Co (space group Fm-3m), adsorbed atomic Cl on the (111) surface, unreconstructed, with the B step (close-packed, with a triangular microfacet), on the vicinal (332) surface with terraces 11.3 Å wide, one Cl per 7.3 Å of step, with Cl at the step, bonded to 2 Co of the step's edge
functional: r²SCAN+rVV10 on rescaled PBEsol geometries
Cl site moment, m(Cl): 0.1 μ_B